Calculated properties

* BrClPdS in No. 2: r²SCAN+rVV10 formation enthalpy -0.4 eV/atom
* HfO4Th in No. 13: r2SCAN meta-GGA formation enthalpy -4.0 eV/atom
* Be2N2Ra in No. 140: r2SCAN meta-GGA formation enthalpy -1.0 eV/atom
* Pd2AgSn in Fm-3m: r2SCAN meta-GGA formation enthalpy -0.4 eV/atom
* Ga2GeN4Zn in No. 111: HSE06 hybrid DFT formation enthalpy -0.4 eV/atom
* SeSnTh in No. 129: DFT (PBEsol) formation enthalpy -1.3 eV/atom
* MgSiZn in No. 186: r2SCAN meta-GGA formation enthalpy -0.1 eV/atom
* GaHfPt2 in No. 139: r2SCAN meta-GGA formation enthalpy -0.9 eV/atom